PET-MAD-S 1.6 (machine-learned potential) predicts that Hf<sub>3</sub>NbC<sub>4</sub> (Pm-3m) (4 GPa) has a volume of 12 Å³/atom.